pre-reaction complex of the gas-phase oxidative addition Pt(CH₃)₂ + SiH₂Cl₂ → Pt(SiH₂Cl)(CH₃)₂Cl, singlet state; PBE0-D3(BJ)//ωB97X-D3(BJ) (remark: not checked against measurements); enthalpy relative to the separated reactants at 298 K -103.5 kJ mol⁻¹